Pt2In3 (P-3m1) by derived from the RPA on formation and cohesion (on PBEsol's orbitals) -> E_form(RPA) of the compound, normalized to one In atom -0.91 eV